anatase TiO2 co-doped with 1 Be on Ti and 2 F on O sites per 8 formula units, minimum-energy configuration among those examined, symmetry P1, at zero applied stress | DD-PBE0 on r2SCAN+rVV10 geometries (remark: not checked against measurements) | calculated electronic band gap 3.85 eV
wurtzite AlN co-doped with Ca (4.17% of cation sites) and Sn (4.17% of cation sites), stress-free, Al44Ca2Sn2N48 SQS supercell, one configuration | r2SCAN+rVV10 (remark: the same calculation in HSE06 missed its lab check) | calculated electronic band gap (counting any defect levels) 3.52 eV
In-doped wurtzite AlN with In on 33.3% of cation sites, (0001) film, εxx = εyy = 0%, single SQS cell (Al32In16N48) | LDA (remark: the same calculation in HSE06 missed its lab check) | calculated electronic band gap (counting any defect levels) 2.15 eV
B1-MgO/B1-CaO (001) superlattice, periodic 1/1 stack of cation planes, vanishing stress tensor, sp. gr. P4/mmm | DD-PBE0 on r2SCAN+rVV10 geometries (remark: not checked against measurements) | calculated electronic band gap 5.93 eV
Al-substituted polar orthorhombic HfO2 with Al on 6.25% of cation sites and 1.56% of the O sites vacant to compensate it, uniform switching through the tetragonal structure, (111) film, ε_biax = -1%, one quasirandom Hf30Al2O63 cell | HSE06 on r2SCAN+rVV10 geometries (remark: the tetragonal structure is distorted) | calculated electronic band gap (at the transition state) 5.49 eV
parallel-stacked MoSe2-on-WSe2 heterobilayer in the AbA BcB configuration, stacking listed bottom to top, anions in uppercase, layers strained to a common in-plane lattice constant | HSE06 on r2SCAN+rVV10 geometries (remark: not checked against measurements) | calculated electronic band gap 1.71 eV
RP-phase Sr2TiO4 with 1 Zr_Ti per 4 f.u., unstressed P4/m structure | HSE06 on r2SCAN+rVV10 geometries (remark: not checked against measurements) | calculated electronic band gap 3.55 eV
layered hexagonal GaN doped with 8.33 cat% Sc, held flat, epitaxially strained to the (0001) plane of the wurtzite phase at -3% biaxial strain, single Ga44Sc4N48 SQS | PBEsol (remark: the same calculation in HSE06 missed its lab check) | calculated electronic band gap (counting any defect levels) 1.70 eV
5-layer stack of BN in Ab Bc Cb Ba Ac stacking, anion positions in capital letters, lowest atomic plane first | HSE06 on r2SCAN+rVV10 geometries (remark: not checked against measurements) | calculated electronic band gap 5.41 eV
(010) 180° domain wall in orthorhombic Pca21 HfO2, no reversal of the tetragonal pattern, polar layers displaced by half a cell, a strained -1.5% and b strained 0% in the plane normal to the polar axis | HSE06 on r2SCAN+rVV10 geometries (remark: not checked against measurements) | calculated electronic band gap (of a single domain, on the supercell's k-mesh) 6.12 eV | calculated electronic band gap (with the walls, on the supercell's k-mesh) 6.06 eV | valence band maximum relative to that of a single domain 0.07 eV | change in conduction band minimum from the single-domain value 0.01 eV
anatase TiO2 supercell of 8 formula units with 1 Bi and 1 Ta substituting for Ti, minimum-energy configuration among those examined, symmetry P1, at zero applied stress | DD-PBE0 on r2SCAN+rVV10 geometries (remark: not checked against measurements) | calculated electronic band gap 2.83 eV
layered hexagonal Ga0.75Sc0.25N doped with 12.5 cat% Lu, held flat, stress-free, Ga30Sc12Lu6N48 SQS supercell, one configuration | r2SCAN+rVV10 (remark: the same calculation in HSE06 missed its lab check) | calculated electronic band gap (counting any defect levels) 1.82 eV